DFT results

We ran GGA-PBEsol on a (110) slab of CdO (~9 Å thick, outermost Cd replaced by Cu) and found that its DOS within ~0.2 eV of E_F is 0.513 states/eV per atom, its spin polarisation in the vicinity of the Fermi level is 13.96 % and its max. atomic spin moment m_s is 0.153 μ_B. We ran GGA-PBE on the Cu_Co defect (next to 4 Fe and 8 Ni) in orthorhombic MnFe2Co4Ni5 in Pmmm (25% Cu doping) and found that its DOS within ~0.4 eV of E_F is 0.982 states/eV per atom, its spin polarisation in the vicinity of the Fermi level is -22.54 %, its net spin magnetization integrated over the cell is 15.05 μ_B and its max. atomic spin moment m_s is 2.763 μ_B. When the O_i (q = 0) defect in orthorhombic SiCO4 in C2221 (24-atom supercell, elemental reference states) is calculated with LDA (remark: doubtful: it includes the strain energy of another functional's geometry), the formation energy E_f is 1.2 eV. We ran PBE+D3(BJ) on the V_Se (q = 0) defect (site 5 of 5) in trigonal Sn3SSe5 in P3m1 (36-atom supercell, elemental reference states) (remark: doubtful) and found that its formation energy E_f is 1.3 eV. When a nanosheet of monoclinic ScNbSe4 in P2/m (2 monolayers) is calculated with PBE+D3(BJ), the workfunction is 5.6 eV. We ran r²SCAN on trigonal GaAl5PAs5 in P3m1 and found that its DOS within ~0.4 eV of E_F is 0.247 states/eV per atom. We ran GGA-PBE on the Hf_Nb defect in cubic K2NbSbO6 in Fm-3m (1/4 substitution) and found that its lattice parameter a is 8.077 Å, its average distance from the dopant site to its 6 nearest neighbors is 2.072 Å and its volume change per atom is 1.414 %. When the (111) surface of Cu in Fm-3m (10.5 Å film) is calculated with LDA, the surface energy per unit area is 1.8 J/m². As measured, Cu (Fm-3m) has a mean surface energy of 1.72 J/m² (at melting point). We ran GGA-PBE on BeZnO2 in P3m1 and found that its lattice parameter a is 2.971 Å and its c-axis lattice parameter is 5.013 Å. We ran GGA-PBEsol on In2BAs3 in Cm and found that its lattice parameter a is 6.983 Å, its cell parameter along the b axis is 11.90 Å, its c-axis lattice parameter is 3.910 Å, its crystallographic density D_x is 5.737 g cm⁻³, its mean distance to the closest neighbouring atom is 2.272 Å and its mean As NN distance is 2.125 Å. We ran GGA-PBE on the (110) surface of YAlSi in Cmcm (3.7 Å film) and found that its mean distance to the closest neighbouring atom is 2.672 Å, its film thickness measured between the outermost atomic centers is 2.555 Å and its separation of the closest pair of atoms is 2.586 Å. We ran PBEsol+D3(BJ) on the (110) surface of chalcopyrite AgAlS2 in I-42d (9.9 Å film) and found that its ionization potential (IP) is 6.1 eV.